DFT results

crystal & symmetry & case & method & remark & result \\
\hline
pristine (0001) face of the α polymorph of Al2O3 & - & ordered monolayer of the phosphonic acid C2H7O3P (R-PO(OH)2 → RPO3H* + H*, R = ethyl, H* on a surface anion), molecular coverage 5.11 nm⁻², 1 per periodic cell & r2SCAN+rVV10 on rev-vdW-DF2 geometries & not checked against measurements; protons moved, so the layer isn't quite the equation's product; includes a rearrangement of the surface & per-molecule reaction energy ΔE_r (from the uncoated surface and gaseous reactant, ΔE_r < 0 favorable) -3.85 eV \\
Al3Sc & Pm-3m, cubic & lanthanum on the scandium site (La_Sc) & r2SCAN meta-GGA & not checked against measurements & solution energy of La relative to bulk La and bulk Sc 1.37 eV \\
Al & Fm-3m, cubic & [010] step on the (100) surface, vicinal model: unreconstructed (301), single-height steps, terrace width = 6.0 Å & RPBE on rescaled PBEsol geometries & the same calculation in r2SCAN+rVV10 missed its lab check & step formation energy E_step per unit cell along the step 187 meV; step formation energy β per unit length 46.0 meV/Å \\
interstitial O in amorphous Ga-Zn-O with an Ga/Zn atomic ratio of 1/2 & - & peroxide dumbbell when relaxed at charge 0, O–Ga 1.89 Å and O–Zn 2.03 Å at one end, O–Zn 2.05/2.23/2.24 Å at the other, ε_F at CBM, vs. ½O2 & r2SCAN meta-GGA & a learned potential made the glass; not checked against measurements, and a related check on crystals missed; a single hole may be bound too weakly; one site in one model & defect formation energy E^f[X^q] for q = -1 -0.72 eV \\